First-principles data

BiTeSe4 [P2/m] | rev-vdW-DF2 | heat of formation -0.1 eV per atom